Computed values

ωB97X-D3(BJ) gives gaseous WSF4⁺ (doublet, cation of: tetrafluorosulfidotungsten) a largest fluorine–tungsten–sulfur bond angle of 116 °.
ωB97X-D3(BJ) gives gaseous WSF3 (name: trifluorosulfidotungsten) a largest fluorine–tungsten–sulfur bond angle of 125 °.
ωB97X-D3(BJ) gives gaseous WF6(SMe2) (name: (dimethyl sulfide)hexafluorotungsten) a largest fluorine–tungsten–sulfur bond angle of 142 °.